Relaxed structures from a DFT study of these cases:
- interstitial O in Al3V (I4/mmm)
- interstitial O next to a vacancy of Al in Al3V (I4/mmm)
- interstitial O next to a vacancy of V in Al3V (I4/mmm)

They can include metastable forms and reference structures, such as a clean host or a free molecule. Learned potentials proposed many of the starting structures, and made any amorphous part.

A periodic cell (Al192OV64), relaxed in r2SCAN:
257
Lattice="0 0 -16.4825 0 -14.9803 8.2412 -14.9803 0 8.2412" pbc="T T T"
V 0 0 -16.268
Al 0 -1.873 -14.387
Al -1.873 0 -14.387
Al 0 -3.747 -12.354
Al -3.747 0 -12.354
V -1.882 -1.882 -12.339
Al 0 0 -12.347
Al 0 -9.373 -10.31
Al -1.871 -7.494 -10.303
Al -3.746 -5.621 -10.3
Al 0 -5.621 -10.3
Al -5.621 -3.746 -10.3
Al -1.875 -3.748 -10.3
Al -7.494 -1.871 -10.303
Al -3.748 -1.875 -10.3
Al 0 -1.876 -10.297
Al -9.373 0 -10.31
Al -5.621 0 -10.3
Al -1.876 0 -10.297
V 0 -11.255 -8.253
V -11.255 0 -8.253
Al -1.885 -13.095 -8.208
Al -1.872 -9.368 -8.241
V -3.745 -7.493 -8.242
V 0 -7.498 -8.243
Al -5.619 -5.619 -8.241
Al -1.874 -5.623 -8.244
V 0 -3.75 -8.242
V -7.493 -3.745 -8.242
V -3.748 -3.748 -8.24
Al -13.095 -1.885 -8.208
Al -9.368 -1.872 -8.241
Al -5.623 -1.874 -8.244
Al -1.876 -1.876 -8.248
V -7.498 0 -8.243
V -3.75 0 -8.242
V 0 0 -8.242
Al -3.748 -13.106 -6.169
Al -5.618 -11.234 -6.18
Al -1.874 -11.233 -6.169
Al -7.489 -9.361 -6.181
Al -3.746 -9.363 -6.18
Al 0 -9.366 -6.181
Al -9.361 -7.489 -6.181
Al -5.619 -7.491 -6.181
Al -1.874 -7.493 -6.182
Al -11.234 -5.618 -6.18
Al -7.491 -5.619 -6.181
Al -3.748 -5.621 -6.183
Al 0 -5.625 -6.189
Al -1.876 -3.752 -6.188
Al -13.106 -3.748 -6.169
Al -9.363 -3.746 -6.18
Al -5.621 -3.748 -6.183
Al -11.233 -1.874 -6.169
Al -7.493 -1.874 -6.182
Al -3.752 -1.876 -6.188
Al 0 -1.883 -6.202
Al -9.366 0 -6.181
Al -5.625 0 -6.189
Al -1.883 0 -6.202
Al 0 -13.107 -6.146
Al -13.107 0 -6.146
Al 0 -3.761 -4.15
Al -3.761 0 -4.15
Al 0 0 -4.221
V -5.619 -13.107 -4.12
V -1.882 -13.098 -4.098
Al -7.489 -11.234 -4.122
Al -3.749 -11.231 -4.115
Al 0 -11.233 -4.112
V -9.361 -9.361 -4.122
V -5.619 -9.361 -4.12
V -1.873 -9.361 -4.12
Al -11.234 -7.489 -4.122
Al -7.49 -7.49 -4.121
Al -3.747 -7.491 -4.122
Al 0 -7.491 -4.122
V -13.107 -5.619 -4.12
V -9.361 -5.619 -4.12
V -5.619 -5.619 -4.122
V -1.876 -5.622 -4.125
Al -11.231 -3.749 -4.115
Al -7.491 -3.747 -4.122
Al -3.75 -3.75 -4.125
V -13.098 -1.882 -4.098
V -9.361 -1.873 -4.12
V -5.622 -1.876 -4.125
V -1.878 -1.878 -4.127
Al -11.233 0 -4.112
Al -7.491 0 -4.122
Al -11.233 -13.096 -2.061
Al -7.494 -13.109 -2.061
Al -3.748 -13.105 -2.058
Al 0 -13.104 -2.056
Al -13.096 -11.233 -2.061
Al -9.36 -11.232 -2.062
Al -5.621 -11.234 -2.059
Al -1.875 -11.232 -2.058
Al -11.232 -9.36 -2.062
Al -7.49 -9.361 -2.061
Al -3.746 -9.36 -2.059
Al 0 -9.359 -2.059
Al -13.109 -7.494 -2.061
Al -9.361 -7.49 -2.061
Al -5.619 -7.49 -2.061
Al -1.871 -7.486 -2.061
Al -11.234 -5.621 -2.059
Al -7.49 -5.619 -2.061
Al -3.748 -5.621 -2.062
Al 0 -5.607 -2.069
Al -13.105 -3.748 -2.058
Al -9.36 -3.746 -2.059
Al -5.621 -3.748 -2.062
Al -1.884 -3.747 -2.061
Al -11.232 -1.875 -2.058
Al -7.486 -1.871 -2.061
Al -3.747 -1.884 -2.061
Al 0 -1.93 -2.125
Al -13.104 0 -2.056
Al -9.359 0 -2.059
Al -5.607 0 -2.069
Al -1.93 0 -2.125
O 0 0 -1.807
Al -13.095 -13.095 0.033
Al -9.368 -13.109 0
Al -5.623 -13.106 -0.003
Al -1.876 -13.104 -0.006
V -11.232 -11.232 -0.001
V -7.493 -11.235 -0.001
V -3.748 -11.232 0.001
V 0 -11.23 -0.001
Al -13.109 -9.368 0
Al -9.362 -9.362 -0.001
Al -5.619 -9.361 0
Al -1.874 -9.358 -0.003
V -11.235 -7.493 -0.001
V -7.49 -7.49 -0.001
V -3.745 -7.487 -0.001
V 0 -7.482 -0.002
Al -13.106 -5.623 -0.003
Al -9.361 -5.619 0
Al -5.619 -5.619 -0.001
Al -1.872 -5.612 0
V -11.232 -3.748 0.001
V -7.487 -3.745 -0.001
V -3.748 -3.748 -0.001
V 0 -3.725 -0.012
Al -13.104 -1.876 -0.006
Al -9.358 -1.874 -0.003
Al -5.612 -1.872 0
Al -1.885 -1.885 0.033
V -11.23 0 -0.001
V -7.482 0 -0.002
V -3.725 0 -0.012
Al 0 -13.098 2.039
Al -13.098 0 2.039
Al -11.233 -13.106 2.072
Al -7.493 -13.106 2.059
Al -3.752 -13.104 2.053
Al -13.106 -11.233 2.072
Al -9.363 -11.234 2.061
Al -5.621 -11.233 2.058
Al -1.876 -11.228 2.053
Al -11.234 -9.363 2.061
Al -7.491 -9.361 2.06
Al -3.748 -9.359 2.058
Al 0 -9.355 2.053
Al -13.106 -7.493 2.059
Al -9.361 -7.491 2.06
Al -5.619 -7.489 2.06
Al -1.874 -7.487 2.059
Al -11.233 -5.621 2.058
Al -7.489 -5.619 2.06
Al -3.746 -5.618 2.061
Al 0 -5.614 2.06
Al -13.104 -3.752 2.053
Al -9.359 -3.748 2.058
Al -5.618 -3.746 2.061
Al -1.874 -3.748 2.072
Al -11.228 -1.876 2.053
Al -7.487 -1.874 2.059
Al -3.748 -1.874 2.072
Al -9.355 0 2.053
Al -5.614 0 2.06
V -13.098 -13.098 4.143
V -9.361 -13.107 4.121
V -5.622 -13.105 4.116
V -1.878 -13.102 4.114
Al -11.231 -11.231 4.127
Al -7.491 -11.234 4.12
Al -3.75 -11.231 4.116
Al 0 -11.219 4.091
V -13.107 -9.361 4.121
V -9.361 -9.361 4.121
V -5.619 -9.361 4.119
V -1.876 -9.359 4.116
Al -11.234 -7.491 4.12
Al -7.49 -7.49 4.12
Al -3.747 -7.489 4.12
Al 0 -7.489 4.119
V -13.105 -5.622 4.116
V -9.361 -5.619 4.119
V -5.619 -5.619 4.121
V -1.873 -5.619 4.121
Al -11.231 -3.75 4.116
Al -7.489 -3.747 4.12
Al -3.749 -3.749 4.127
V -13.102 -1.878 4.114
V -9.359 -1.876 4.116
V -5.619 -1.873 4.121
Al -11.219 0 4.091
Al -7.489 0 4.119
Al 0 -13.05 6.116
Al -13.05 0 6.116
Al -11.232 -13.105 6.183
Al -7.486 -13.109 6.18
Al -3.747 -13.096 6.18
Al -13.105 -11.232 6.183
Al -9.36 -11.234 6.182
Al -5.621 -11.232 6.18
Al -1.884 -11.233 6.18
Al -11.234 -9.36 6.182
Al -7.49 -9.361 6.18
Al -3.748 -9.36 6.18
Al -13.109 -7.486 6.18
Al -9.361 -7.49 6.18
Al -5.619 -7.49 6.18
Al -11.232 -5.621 6.18
Al -7.49 -5.619 6.18
Al -13.096 -3.747 6.18
Al -9.36 -3.748 6.18
Al -11.233 -1.884 6.18
Al -13.104 -13.104 8.235
Al -9.358 -13.106 8.238
Al -5.612 -13.109 8.241
V -11.232 -11.232 8.242
V -7.487 -11.235 8.24
V -3.748 -11.232 8.241
Al -13.106 -9.358 8.238
Al -9.361 -9.361 8.241
Al -5.619 -9.362 8.241
V -11.235 -7.487 8.24
V -7.49 -7.49 8.241
Al -13.109 -5.612 8.241
Al -9.362 -5.619 8.241
V -11.232 -3.748 8.241
Al -11.228 -13.104 10.294
Al -7.487 -13.106 10.301
Al -13.104 -11.228 10.294
Al -9.359 -11.233 10.299
Al -11.233 -9.359 10.299
Al -13.106 -7.487 10.301
V -13.102 -13.102 12.355
V -9.359 -13.105 12.357
Al -11.231 -11.231 12.358
V -13.105 -9.359 12.357

A periodic cell (Al192OV64), relaxed in r2SCAN:
257
Lattice="0 0 -16.4825 0 -14.9803 8.2412 -14.9803 0 8.2412" pbc="T T T"
Al 0 -1.895 -14.413
Al -1.891 -0.064 -14.388
Al 0 -3.758 -12.357
Al -3.748 -0.008 -12.358
V -1.884 -1.897 -12.346
Al 0 -0.063 -12.321
Al 0 -9.341 -10.31
Al -1.879 -7.478 -10.31
Al -3.754 -5.618 -10.3
Al 0 -5.618 -10.297
Al -1.88 -3.752 -10.299
Al -5.625 -3.744 -10.299
Al -7.495 -1.868 -10.301
Al -3.751 -1.878 -10.298
Al 0 -1.893 -10.285
Al -5.62 0.001 -10.302
Al -1.875 -0.011 -10.291
V 0 -11.086 -8.275
Al -1.88 -9.331 -8.253
V -3.713 -11.244 -8.237
V -3.753 -7.483 -8.241
V 0 -7.469 -8.236
Al -9.357 -5.619 -8.241
Al -5.624 -5.616 -8.241
Al -1.877 -5.616 -8.239
V -7.493 -3.741 -8.241
V -3.752 -3.746 -8.24
V 0 -3.747 -8.239
Al -9.371 -1.867 -8.242
Al -5.623 -1.87 -8.24
Al -1.878 -1.879 -8.238
V -3.747 0 -8.245
V 0 -0.004 -8.247
O 0 -13.108 -7.641
Al -3.702 -13.108 -6.197
Al -5.604 -11.243 -6.181
Al -7.484 -9.37 -6.182
Al -3.757 -9.345 -6.176
Al 0 -9.341 -6.172
Al -9.357 -7.494 -6.183
Al -5.624 -7.486 -6.182
Al -1.878 -7.477 -6.175
Al -11.227 -5.62 -6.181
Al -7.49 -5.618 -6.179
Al -3.754 -5.615 -6.181
Al 0 -5.615 -6.182
Al -13.103 -3.758 -6.175
Al -9.356 -3.749 -6.182
Al -5.624 -3.741 -6.183
Al -1.878 -3.747 -6.179
Al -11.224 -1.89 -6.176
Al -7.497 -1.866 -6.182
Al -3.749 -1.874 -6.182
Al 0 -1.882 -6.189
Al -1.875 -0.004 -6.19
Al -1.891 -11.171 -6.146
Al -13.09 -0.064 -6.146
Al 0 -13.108 -5.862
Al 0 -0.018 -4.152
V -5.612 -13.108 -4.122
V -1.867 -13.108 -4.119
Al -7.489 -11.238 -4.122
Al -3.748 -11.228 -4.117
Al 0 -11.172 -4.079
V -9.363 -9.366 -4.121
V -5.62 -9.363 -4.12
V -1.884 -9.339 -4.105
Al -11.228 -7.488 -4.123
Al -7.492 -7.493 -4.12
Al -3.755 -7.482 -4.116
Al 0 -7.478 -4.116
V -13.102 -5.62 -4.119
V -9.356 -5.619 -4.12
V -5.624 -5.617 -4.12
V -1.878 -5.616 -4.119
Al -11.225 -3.753 -4.116
Al -7.489 -3.742 -4.12
Al -3.752 -3.748 -4.123
Al 0 -3.75 -4.123
V -13.097 -1.897 -4.105
V -9.36 -1.872 -4.12
V -5.618 -1.87 -4.121
V -1.879 -1.882 -4.132
Al -11.233 -0.008 -4.117
Al -3.742 -0.001 -4.123
Al -9.37 -14.977 -2.062
Al -11.248 -13.108 -2.077
Al -7.495 -13.108 -2.059
Al -3.748 -13.108 -2.058
Al 0 -13.108 -2.05
Al -13.127 -11.223 -2.063
Al -9.37 -11.239 -2.062
Al -5.62 -11.236 -2.06
Al -11.238 -9.363 -2.065
Al -7.495 -9.367 -2.06
Al -3.751 -9.357 -2.057
Al -13.101 -7.478 -2.069
Al -9.361 -7.493 -2.059
Al -5.625 -7.492 -2.058
Al -1.88 -7.483 -2.058
Al -11.226 -5.618 -2.059
Al -7.49 -5.618 -2.062
Al -3.754 -5.618 -2.059
Al 0 -5.617 -2.055
Al -13.101 -3.752 -2.058
Al -1.879 -3.757 -2.069
Al -9.356 -3.744 -2.058
Al -5.619 -3.743 -2.059
Al -11.229 -1.878 -2.057
Al -7.486 -1.868 -2.06
Al -3.742 -1.873 -2.065
Al 0 -1.894 -2.069
Al -9.361 0.001 -2.06
Al -1.853 -0.012 -2.063
Al -1.875 -11.224 -2.049
Al 0 -9.342 -2.043
Al -13.105 -0.011 -2.049
Al -13.172 -13.108 -0.076
V -11.267 -14.971 0.004
V -7.499 -14.976 -0.001
Al -9.384 -13.108 -0.002
Al -5.623 -13.108 0.001
Al -1.875 -13.108 0
V -11.267 -11.244 0.004
V -7.499 -11.239 -0.001
V -3.747 -11.236 -0.003
V 0 -11.232 -0.006
Al -9.371 -9.369 -0.001
Al -5.623 -9.365 0.001
Al -1.878 -9.356 0.003
Al -13.1 -9.331 -0.011
V -11.228 -7.483 0.001
V -7.493 -7.494 0
V -3.752 -7.489 0.001
V 0 -7.488 0.002
Al -13.103 -5.616 0.002
Al -9.357 -5.616 0
Al -5.624 -5.619 0
Al -1.877 -5.62 0.002
V -3.753 -3.752 0.001
V 0 -3.766 0.005
V -11.228 -3.746 0.001
V -7.487 -3.741 0
Al -13.103 -1.879 0.003
Al -9.357 -1.87 0.001
Al -5.609 -1.867 -0.001
Al -1.88 -1.905 -0.011
V 0 -0.149 -0.034
V -11.233 0 -0.003
Al -11.278 -13.108 2.045
Al 0 -13.108 2.046
Al -9.376 -14.972 2.061
Al -5.62 -14.979 2.059
Al -7.497 -13.108 2.057
Al -3.746 -13.108 2.055
Al -13.09 -11.171 2.095
Al -9.376 -11.243 2.061
Al -5.62 -11.237 2.059
Al -1.875 -11.232 2.052
Al -7.497 -9.37 2.059
Al -3.749 -9.361 2.059
Al 0 -9.353 2.053
Al -11.224 -9.345 2.065
Al -13.103 -7.477 2.067
Al -9.356 -7.486 2.059
Al -5.624 -7.494 2.059
Al -1.878 -7.488 2.062
Al -11.227 -5.615 2.06
Al -7.49 -5.618 2.062
Al -3.754 -5.62 2.06
Al 0 -5.62 2.059
Al -1.878 -3.758 2.067
Al -13.103 -3.747 2.062
Al -9.357 -3.741 2.059
Al -5.624 -3.749 2.059
Al -11.232 -1.874 2.059
Al -7.484 -1.866 2.059
Al -3.757 -1.89 2.065
Al -13.105 -0.004 2.052
Al -7.491 -14.978 4.119
V -13.114 -13.108 4.122
V -9.368 -13.108 4.119
V -5.617 -13.108 4.117
V -1.871 -13.108 4.092
Al -11.233 -11.228 4.124
Al -7.491 -11.238 4.119
Al -3.742 -11.234 4.118
Al 0 -11.218 4.089
V -9.36 -9.363 4.121
V -5.618 -9.366 4.12
V -1.879 -9.353 4.109
V -13.097 -9.339 4.136
Al -11.225 -7.482 4.125
Al -7.489 -7.493 4.121
Al -3.752 -7.488 4.118
Al 0 -7.485 4.119
V -13.102 -5.616 4.122
V -9.356 -5.617 4.121
V -5.624 -5.619 4.121
V -1.878 -5.62 4.122
Al -3.755 -3.753 4.125
Al -11.228 -3.748 4.118
Al -7.492 -3.742 4.121
V -13.101 -1.882 4.109
V -9.363 -1.87 4.12
V -5.62 -1.872 4.121
Al -11.238 -0.001 4.118
Al 0 -13.108 6.052
Al -5.611 -14.977 6.179
Al -11.232 -13.108 6.183
Al -7.486 -13.108 6.182
Al -3.732 -13.108 6.164
Al -13.105 -11.224 6.192
Al -9.361 -11.236 6.181
Al -5.611 -11.239 6.179
Al -1.853 -11.223 6.179
Al -11.229 -9.357 6.184
Al -7.486 -9.367 6.182
Al -3.742 -9.363 6.176
Al -13.101 -7.483 6.183
Al -9.356 -7.492 6.183
Al -5.619 -7.493 6.182
Al -11.226 -5.618 6.183
Al -7.49 -5.618 6.18
Al -13.101 -3.757 6.173
Al -9.361 -3.743 6.182
Al -11.238 -1.873 6.176
Al -13.127 -0.012 6.179
V -7.482 -14.976 8.241
V -3.713 -14.971 8.245
Al -13.106 -13.108 8.242
Al -9.357 -13.108 8.242
Al -5.596 -13.108 8.239
Al -1.808 -13.108 8.165
V -11.233 -11.236 8.238
V -7.482 -11.239 8.241
Al -13.103 -9.356 8.244
Al -9.357 -9.365 8.242
Al -5.609 -9.369 8.24
V -11.228 -7.489 8.242
V -7.487 -7.494 8.241
Al -13.103 -5.62 8.244
V -11.228 -3.752 8.242
Al -13.1 -1.905 8.23
Al -9.361 -14.979 10.3
Al -5.604 -14.972 10.302
Al -11.235 -13.108 10.297
Al -7.483 -13.108 10.298
Al -13.105 -11.232 10.293
Al -9.361 -11.237 10.3
Al -11.232 -9.361 10.3
Al -13.103 -7.488 10.303
V -13.109 -13.108 12.333
V -13.101 -9.353 12.35
Al -7.489 -14.978 12.361
V -9.364 -13.108 12.359
Al -11.238 -11.234 12.359

A periodic cell (Al192OV64), relaxed in r2SCAN:
257
Lattice="0 0 -16.4825 0 -14.9803 8.2412 -14.9803 0 8.2412" pbc="T T T"
Al -0.003 -1.868 -14.411
Al -0.001 -3.744 -12.361
V -1.877 -1.874 -12.355
Al -0.002 -9.358 -10.298
Al -1.874 -7.49 -10.302
Al -3.746 -5.618 -10.302
Al -0.001 -5.617 -10.302
Al -5.618 -3.746 -10.301
Al -1.874 -3.745 -10.301
Al -7.488 -1.873 -10.306
Al -3.746 -1.873 -10.3
Al -0.001 -1.873 -10.297
Al -1.874 0 -10.296
V -0.033 -14.947 -8.173
Al -1.891 -13.09 -8.224
V -3.753 -11.228 -8.238
V -0.008 -11.216 -8.229
Al -1.878 -9.357 -8.239
V -3.748 -7.491 -8.242
V -0.002 -7.489 -8.242
Al -9.358 -5.622 -8.237
Al -5.619 -5.621 -8.244
Al -1.875 -5.619 -8.242
V -11.223 -3.757 -8.229
V -7.489 -3.747 -8.243
V -3.75 -3.749 -8.246
V -0.001 -3.748 -8.244
Al -13.107 -1.873 -8.223
Al -9.359 -1.876 -8.247
Al -5.619 -1.873 -8.242
Al -1.876 -1.874 -8.235
V -7.492 0.001 -8.242
V 0.001 -0.001 -8.233
Al -1.878 -14.971 -6.167
Al -3.753 -13.102 -6.172
Al -0.01 -13.102 -6.167
Al -5.619 -11.231 -6.18
Al -1.878 -11.227 -6.172
Al -7.489 -9.359 -6.183
Al -3.749 -9.361 -6.18
Al -0.004 -9.36 -6.18
Al -9.361 -7.489 -6.182
Al -5.621 -7.491 -6.183
Al -1.877 -7.49 -6.18
Al -11.234 -5.617 -6.183
Al -7.491 -5.619 -6.182
Al -3.753 -5.624 -6.187
Al -0.004 -5.623 -6.183
Al -1.884 -3.754 -6.183
Al -13.108 -3.744 -6.178
Al -9.363 -3.746 -6.183
Al -5.625 -3.747 -6.188
Al -11.236 -1.873 -6.178
Al -7.492 -1.872 -6.182
Al -3.754 -1.875 -6.182
Al 0 -1.887 -6.179
Al -9.363 0.001 -6.183
Al -5.621 0.001 -6.183
Al -1.879 -0.008 -6.178
Al -7.487 -14.978 -4.121
Al -3.748 -14.978 -4.115
Al -0.002 -14.978 -4.111
V -9.35 -13.093 -4.123
V -5.619 -13.104 -4.118
V -1.877 -13.103 -4.111
Al -11.221 -11.209 -4.132
Al -7.485 -11.229 -4.123
Al -3.748 -11.233 -4.115
Al -0.003 -11.232 -4.115
V -13.107 -9.351 -4.121
V -9.357 -9.355 -4.122
V -5.619 -9.362 -4.12
V -1.876 -9.361 -4.118
Al -11.235 -7.487 -4.123
Al -7.49 -7.49 -4.122
Al -3.752 -7.495 -4.123
Al -0.002 -7.493 -4.121
V -13.11 -5.615 -4.123
V -9.362 -5.619 -4.122
V -5.625 -5.624 -4.122
V -1.887 -5.631 -4.123
Al -3.771 -3.76 -4.132
Al -0.021 -3.758 -4.11
Al -11.234 -3.746 -4.121
Al -7.494 -3.745 -4.123
V -13.107 -1.873 -4.116
V -9.365 -1.87 -4.123
V -5.629 -1.874 -4.121
V -1.951 -1.912 -4.141
Al -11.237 0.001 -4.119
Al -7.491 0.001 -4.12
Al -9.355 -14.976 -2.063
Al -5.618 -14.979 -2.058
Al -11.189 -13.055 -2.075
Al -7.488 -13.104 -2.061
Al -3.745 -13.107 -2.057
Al 0 -13.106 -2.054
Al -13.105 -11.228 -2.058
Al -9.343 -11.214 -2.058
Al -5.617 -11.234 -2.058
Al -1.874 -11.235 -2.057
Al -11.233 -9.357 -2.058
Al -7.484 -9.357 -2.059
Al -3.746 -9.363 -2.058
Al -0.002 -9.363 -2.058
Al -13.108 -7.49 -2.063
Al -9.361 -7.491 -2.063
Al -5.623 -7.496 -2.059
Al -1.876 -7.492 -2.061
Al -11.234 -5.618 -2.063
Al -7.49 -5.619 -2.063
Al -3.766 -5.638 -2.058
Al -0.005 -5.625 -2.063
Al -1.925 -3.792 -2.075
Al -13.108 -3.745 -2.063
Al -9.362 -3.746 -2.063
Al -5.623 -3.747 -2.058
Al -11.235 -1.873 -2.063
Al -7.49 -1.872 -2.063
Al -3.753 -1.875 -2.058
Al -13.107 0.001 -2.055
Al -9.363 0.001 -2.06
Al -0.159 -1.956 -1.966
V -11.241 -14.978 -0.013
V -3.75 -14.977 -0.004
Al -13.118 -13.074 0.046
Al -9.358 -13.102 0.002
Al -5.618 -13.106 0
Al -1.872 -13.108 0.006
V -11.226 -11.224 0.006
V -7.487 -11.232 0.002
V -3.745 -11.235 0.002
V -0.003 -11.23 -0.004
Al -13.107 -9.358 0
Al -9.357 -9.359 0.003
Al -5.615 -9.365 0.003
Al -1.874 -9.362 0
V -11.232 -7.492 -0.003
V -7.486 -7.494 -0.001
V -3.748 -7.494 0.002
V -0.001 -7.489 -0.001
Al -13.107 -5.623 -0.005
Al -9.356 -5.624 -0.008
Al -5.621 -5.623 0.003
Al -1.878 -5.622 0.002
V -11.229 -3.752 -0.01
V -3.756 -3.754 0.006
V -7.488 -3.749 -0.003
V -0.002 -3.739 -0.013
Al -13.105 -1.875 0.003
Al -9.357 -1.873 -0.005
Al -5.623 -1.873 0
Al -1.906 -1.862 0.046
V -11.232 0.001 -0.002
Al -11.223 -5.635 2.046
Al -13.1 -3.772 2.042
Al -9.345 -3.758 2.046
Al -11.208 -1.88 2.042
Al -13.113 -14.977 2.072
Al -11.235 -13.102 2.066
Al -7.49 -13.107 2.061
Al -3.745 -13.11 2.061
Al -13.111 -11.223 2.074
Al -9.361 -11.233 2.062
Al -5.615 -11.237 2.062
Al -1.87 -11.235 2.061
Al -11.232 -9.362 2.059
Al -7.485 -9.367 2.061
Al -3.743 -9.365 2.062
Al -0.001 -9.36 2.058
Al -13.108 -7.491 2.06
Al -9.354 -7.496 2.059
Al -5.614 -7.495 2.061
Al -1.874 -7.491 2.061
Al -7.484 -5.627 2.059
Al -3.748 -5.62 2.062
Al -0.001 -5.617 2.058
Al -5.618 -3.748 2.059
Al -1.879 -3.746 2.066
Al -7.49 -1.872 2.06
Al -3.757 -1.87 2.074
Al -13.093 0 2.062
V -12.983 -1.998 4.033
Al -3.754 -14.979 4.122
V -13.107 -13.104 4.128
V -9.364 -13.108 4.119
V -5.62 -13.106 4.121
V -1.868 -13.112 4.126
Al -11.233 -11.233 4.124
Al -7.49 -11.236 4.121
Al -3.742 -11.239 4.121
Al -0.002 -11.226 4.122
V -13.107 -9.362 4.122
V -9.359 -9.364 4.12
V -5.615 -9.366 4.12
V -1.874 -9.36 4.121
Al -11.23 -7.497 4.119
Al -7.482 -7.498 4.12
Al -3.744 -7.491 4.121
Al -0.001 -7.49 4.121
V -13.101 -5.633 4.113
V -9.345 -5.635 4.117
V -5.616 -5.622 4.12
V -1.872 -5.617 4.119
Al -11.181 -3.8 4.111
Al -7.484 -3.75 4.119
Al -3.748 -3.747 4.124
V -9.347 -1.879 4.113
V -5.618 -1.874 4.122
Al -14.975 -0.005 4.091
O -14.044 -0.936 5.34
Al -5.622 -14.979 6.184
Al -1.895 -14.964 6.203
Al -11.236 -13.106 6.182
Al -7.491 -13.107 6.18
Al -3.753 -13.103 6.185
Al -0.017 -13.086 6.203
Al -13.108 -11.234 6.182
Al -9.362 -11.234 6.181
Al -5.619 -11.234 6.18
Al -1.877 -11.228 6.185
Al -11.234 -9.363 6.181
Al -7.487 -9.365 6.18
Al -3.747 -9.362 6.18
Al -13.108 -7.493 6.176
Al -9.355 -7.496 6.18
Al -5.615 -7.493 6.18
Al -11.223 -5.633 6.185
Al -7.484 -5.626 6.18
Al -13.085 -3.776 6.17
Al -9.347 -3.757 6.185
Al -11.204 -1.895 6.17
V -7.491 -14.978 8.241
Al -13.107 -13.104 8.247
Al -9.361 -13.105 8.241
Al -5.623 -13.103 8.244
V -11.231 -11.23 8.237
V -7.49 -11.232 8.24
Al -13.108 -9.361 8.24
Al -9.36 -9.361 8.239
Al -5.619 -9.362 8.24
V -11.233 -7.492 8.239
V -7.488 -7.493 8.24
Al -13.104 -5.621 8.236
V -3.765 -14.972 8.253
Al -9.357 -14.976 10.299
Al -5.621 -14.977 10.303
Al -14.973 -13.102 10.304
Al -11.226 -13.096 10.299
Al -7.49 -13.103 10.302
Al -13.106 -11.226 10.3
Al -9.356 -11.227 10.296
Al -11.233 -9.355 10.295
Al -13.109 -7.489 10.3
V -13.068 -13.029 12.341
Al -11.223 -14.959 12.372
Al -13.024 -14.822 14.517
